First-principles data

HSE run on interstitial H near the orthorhombic HfO2(100)/amorphous SiO2 interface, 6.1 Å from interface 2 on the orthorhombic HfO2 side, q = +1: bonded to 1 O, q = -1: bonded to 2 Hf (remark: one site in one model; a metastable level; the H stays a proton, with its electrons on the stack's own atoms; its depth differs with its charge; this method missed its lab check) finished: trap level E_t(+1/0) referenced to E_V of orthorhombic HfO2 = 5.59 eV, (+1/0) transition level below the conduction band minimum of orthorhombic HfO2 = 0.44 eV, defect level (+1/0) above E_V of a-SiO2 = 5.99 eV, CTL (+1/0) depth below the a-SiO2 CBM = 1.49 eV
r²SCAN run on an O vacancy near the interface of orthorhombic HfO2(100) on amorphous Al2O3, 0.1 Å into the orthorhombic HfO2 from interface 2, at a site bonded to 1 Al + 2 Hf (remark: one site in one model; includes a wider rearrangement of the stack; the same calculation in HSE06 missed its lab check) finished: trap level E_t(0/-2) referenced to E_V of orthorhombic HfO2 = 4.62 eV